Calculated properties

Q: What does DFT (PBEsol) give for scandium(III) phosphate [P2₁/c] (remark: doubtful)?
A: The conduction-band effective mass is 1.39 m_e.

Task: estimate the mBJ result for potassium magnesium cadmium arsenide (K₂MgCdAs₂) [P4̄m2].
Answer: conduction-band effective mass 0.22 m_e

Task: estimate the DFT (PBEsol) result for scandium aluminum nitride (ScAl₅N₆) [P31m].
Answer: conduction-band effective mass 0.98 m_e

Task: estimate the r2SCAN meta-GGA result for Al₃Ga₂PAs₄ [Imm2] (remark: doubtful).
Answer: conduction-band effective mass 0.35 m_e

Task: estimate the MN15-L result for KBC [P6̄m2].
Answer: conduction-band effective mass 0.21 m_e

Q: What does r2SCAN meta-GGA give for CaAlGeH [P3m1]?
A: The conduction-band effective mass is 0.29 m_e.

Q: What does DFT-LDA give for YAuSTe [R-3m]?
A: The conduction-band effective mass is 0.48 m_e.

Q: What does TASK give for Cd₂AsP₃ [C2]?
A: The conduction-band effective mass is 0.29 m_e.

Task: estimate the r2SCAN+rVV10 result for CsKFeGeTe4 [I222].
Answer: conduction-band effective mass 0.45 m_e

Q: What does r2SCAN meta-GGA give for sodium silver antimonide (Na₃Ag₃Sb₂) [R3̄m] (remark: doubtful)?
A: The conduction-band effective mass is 0.19 m_e.

Q: What does r2SCAN meta-GGA give for CsCdBiBr6 [P312] (remark: doubtful)?
A: The conduction-band effective mass is 1.07 m_e.

Task: estimate the MGGAC result for KSeO₂H [P2₁/m] (remark: doubtful).
Answer: conduction-band effective mass 0.91 m_e

Task: estimate the r2SCAN+D3(BJ) result for HfTiZr₂S₂Se₆ [P1] (remark: doubtful).
Answer: conduction-band effective mass 0.57 m_e

Task: estimate the PBEsol+D3 result for ZnAlPO [Pca2₁].
Answer: conduction-band effective mass 0.21 m_e

Q: What does DFT (PBEsol) give for potassium gold hydride (K₂AuH₅) [I4mm]?
A: The conduction-band effective mass is 0.77 m_e.

Task: estimate the LDA+U result for FeOsC₈O₈ [C2/m] (remark: doubtful).
Answer: conduction-band effective mass 1.82 m_e